Simulation summary

rutile GeO2 [P42/mnm], Ga on Ge's site next to interstitial H, in its lowest form at each charge by DD-r2SCAN (remark: not checked against measurements) => lowest principal elastic dipole moment at charge 0 (positive sign: defect expands the lattice) 5.1 eV, intermediate principal elastic dipole component, charge 0 (sign convention: positive = expansive) 8.6 eV, maximum eigenvalue of the elastic dipole tensor Pij for q = 0 (positive = expansive) 12.2 eV